Calculated properties

formula; symmetry; method; bulk modulus B0 [GPa]
lanthanum silver indium sulfide (La2AgInS5); #36; r2SCAN meta-GGA; 66
Cu-In-Ga compound Cu4InGa; #216; r2SCAN meta-GGA; 122
Sc-Mg-Co compound Sc4Mg3Co; #123; r2SCAN meta-GGA; 57
Sc3CoAu2; P4/mmm; r2SCAN meta-GGA; 110
Cr-Ni-Pt compound Cr2Ni6Pt; #12; r2SCAN meta-GGA; 198
PrTe2Se; #63; r2SCAN+rVV10; 48
scandium nickel arsenide (ScNiAs2); #129; r2SCAN meta-GGA; 105
Zr-Cu-Al compound Zr3Cu2Al7; #166; r2SCAN meta-GGA; 125
MgCuAl4; Cmcm; r2SCAN meta-GGA; 85
Hf-Ru-Al compound Hf4Ru5Al; #123; r2SCAN meta-GGA; 211
Cs2PdSb2; Cmcm; r2SCAN+rVV10; 19
CaLa3Si8; P-4m2; r2SCAN meta-GGA; 76
yttrium magnesium palladium arsenide (YMgPd2As2); #194; r2SCAN meta-GGA; 103
yttrium bismuth antimonide (Y3Bi2Sb); #164; r2SCAN+rVV10; 62
apatite-type Ba10(PO4)6S; -; r2SCAN meta-GGA; 66
Sr2Sc2Si2O; #139; r2SCAN meta-GGA; 63
Mg-Rh-Ga compound Mg2Rh2Ga; #127; r2SCAN meta-GGA; 117
Zr2NiPdCu2Ga2; P-4m2; r2SCAN meta-GGA; 153
lanthanum nickel germanide (La2Ni2Ge); #71; r2SCAN meta-GGA; 87
HfSe2; R-3m; r2SCAN+rVV10; 34
La2AgIn; Fm-3m; r2SCAN meta-GGA; 50
Y2NiSn4; Amm2; r2SCAN meta-GGA; 73
magnesium molybdenum oxide (Mg2Mo3O8); #186; r2SCAN+U; 179
Ca3SiP4; #62; r2SCAN meta-GGA; 54
Sn2SbSe; #99; r2SCAN+rVV10; 45
Co-Rh-Al compound Co5RhAl6; #65; r2SCAN meta-GGA; 177
magnesium iridium zinc germanide (MgIr4Zn2Ge); #123; r2SCAN meta-GGA; 218
Sc-Nb-Pd compound Sc2NbPd9; #123; r2SCAN meta-GGA; 176
strontium zinc fluoride (SrZnF4); #88; r2SCAN meta-GGA; 66
calcium gallium silicide (Ca2GaSi); #38; r2SCAN meta-GGA; 49
Sr-In-Sn compound Sr2InSn; #11; r2SCAN meta-GGA; 33
Hf-Ta-Mo compound HfTa4Mo5; #123; r2SCAN meta-GGA; 219